DFT results

Calculations on an O atom (bonded to 2 In, 1 Ga and 1 Zn at 1.84 to 2.20 Å) in InGaZnO4 quenched into the amorphous state at 270 K ps⁻¹ (defect-free, quenched sample 7) with DFT (r2SCAN) (remark: such values missed their lab check; a learned potential made the glass) yield a nuclear quadrupole coupling constant C_Q of ¹⁷O of 2.98 MHz and a quadrupole asymmetry parameter η of 0.55.